First-principles data

Rb2TlGaTe4 (rubidium thallium gallium telluride) (I-42m) by r²SCAN → shear modulus G 10 GPa, E 26 GPa
AgP3 (I-42d) by r²SCAN → shear modulus G 35 GPa, E 91 GPa
AuSiP (P63mc) by r²SCAN → shear modulus G 42 GPa, E 109 GPa
intermetallic ZnGa2Al3 (P-3m1) by PBEsol → shear modulus G 24 GPa, E 65 GPa
Hf2TiTe2 (hafnium titanium telluride) (I4/mmm) by r²SCAN+D4 → shear modulus G 31 GPa, E 77 GPa
La5GaTi4O17 (Pnnm) by r²SCAN → shear modulus G 80 GPa, E 206 GPa
Na2SnGeI3Br3 (R3) by r²SCAN+rVV10 → shear modulus G 4 GPa, E 11 GPa
K2TeSe2 (Cmc21) by r²SCAN+rVV10 → shear modulus G 13 GPa, E 32 GPa
Ti2V3O10 (titanium vanadium oxide) (Pmn21) by r²SCAN+U → shear modulus G 102 GPa, E 265 GPa
CdTe2 (cadmium telluride) (Pa-3) by r²SCAN → shear modulus G 16 GPa, E 43 GPa
intermetallic MgCu6Zn5 (P-3m1) by r²SCAN → shear modulus G 38 GPa, E 103 GPa
Pd3S4 (Fd-3m) by r²SCAN → shear modulus G 28.8 GPa, E 79.6 GPa